InGa3As4 (P3m1) was studied in GGA-PBE (remark: doubtful: the cell and its end members may not have kept one structure), where its energy of mixing from InAs and GaAs in the P63mc structure equals 21.93 meV/atom.